Q: What does PBE give for trigonal In2PN [P3m1, #156] (under an applied pressure of 3 GPa)?
A: The volume change is -3.540 %.

Task: estimate the PBE result for tetragonal LaBiGa2O6 [P4/mmm, #123] (under an applied pressure of 2.5 GPa).
Answer: volume change -1.371 %

Q: What does PBE give for tetragonal Sr2PtTeO6 [I4/m, #87] (under an applied pressure of 2 GPa)?
A: The volume change is -1.360 %.

Task: estimate the PBE result for rhombohedral Fe4Ni [R-3m, #166] (under an applied pressure of 4.5 GPa).
Answer: volume change -8.793 %

Task: estimate the PBE result for trigonal MgZnO2 [P3m1, #156] (under an applied pressure of 7.5 GPa).
Answer: volume change -5.328 %

Task: estimate the PBEsol result for Co5Ni3SiGe3 [P3m1] (at 12 GPa).
Answer: volume change -4.805 %

Q: What does PBEsol give for tetragonal LaYGa2O6 [P4/mmm, #123] (under an applied pressure of 9 GPa)?
A: The volume change is -4.073 %.

Task: estimate the r2SCAN result for MnGeO3 ilmenite (under an applied pressure of 5 GPa).
Answer: volume change -2.536 %

Q: What does PBE give for hexagonal MoP (under an applied pressure of 5 GPa)?
A: The volume change is -2.189 %.

Task: estimate the PBEsol result for tetragonal NaLaTi2O6 [I-42m, #121] (under an applied pressure of 8 GPa).
Answer: volume change -3.988 %

Q: What does PBE give for trigonal CaMn2Sb2 [P-3m1, #164] (under an applied pressure of 4 GPa)?
A: The volume change is -7.719 %.

Task: estimate the PBE result for HfTiS4 [P-4m2] (at 8 GPa).
Answer: volume change -7.210 %

Task: estimate the PBE result for hexagonal W6ZnSiSe6 [P-6, #174] (under an applied pressure of 9 GPa).
Answer: volume change -13.19 %

Task: estimate the PBEsol result for rhombohedral ScAlO3 [R32, #155] (under an applied pressure of 2 GPa).
Answer: volume change -0.930 %

Task: estimate the r2SCAN result for tetragonal Pb2ZrTiO6 [P4/mmm, #123] (under an applied pressure of 6 GPa).
Answer: volume change -3.109 %

Q: What does r2SCAN give for hexagonal Ta2Al3C4 [P63/mmc, #194] (under an applied pressure of 5 GPa)?
A: The volume change is -2.094 %.

Q: What does PBEsol give for ZrWMo4N6 [P3m1] (at 4 GPa)?
A: The volume change is -1.104 %.

Task: estimate the PBEsol result for tetragonal Sn2GeSi [P-4m2, #115] (under an applied pressure of 1.5 GPa).
Answer: volume change -2.519 %

Task: estimate the PBE result for Ag2CuSn [P3m1] (at 5 GPa).
Answer: volume change -5.577 %

Q: What does PBEsol give for tetragonal Sr2CeSnO6 [P4/mmm, #123] (under an applied pressure of 3 GPa)?
A: The volume change is -2.054 %.

Q: What does rVV10 give for trigonal NbSn2S6 [P-3m1, #164] (under an applied pressure of 2 GPa)?
A: The volume change is -4.732 %.

Q: What does PBE+D3(BJ) give for ReAsF [P-6m2] (at 0.5 GPa)?
A: The volume change is -0.639 %.

Task: estimate the LDA result for Al2NP [P3m1] (at 15 GPa).
Answer: volume change -9.559 %

Task: estimate the PBEsol result for Fe2SnSi [P-6m2] (at 9 GPa).
Answer: volume change -4.812 %

Q: What does PBE give for HfZrO4 [P-4m2] (at 2 GPa)?
A: The volume change is -1.161 %.

Task: estimate the PBE result for tetragonal YVO2Se2 [P-4m2, #115] (under an applied pressure of 6 GPa).
Answer: volume change -12.20 %

Task: estimate the PBEsol result for tetragonal Ta2O5 [I4/mmm, #139] (under an applied pressure of 10 GPa).
Answer: volume change -6.141 %

Task: estimate the PBE+D3(BJ) result for Janus SnSSe [P3m1, #156] (under an applied pressure of 0.5 GPa).
Answer: volume change -1.656 %

Task: estimate the rev-vdW-DF2 result for trigonal Sn3Pb3C4Ge2 [P3m1, #156] (under an applied pressure of 4.5 GPa).
Answer: volume change -5.698 %

Task: estimate the LDA result for tetragonal Ag2Cu2PF [P4mm, #99] (under an applied pressure of 15 GPa).
Answer: volume change -14.81 %

Q: What does PBE give for Ga2AlP3 [I-4m2] (at 4 GPa)?
A: The volume change is -4.487 %.

Q: What does PBEsol give for tetragonal HfZrSi2O8 [I-4m2, #119] (under an applied pressure of 15 GPa)?
A: The volume change is -5.663 %.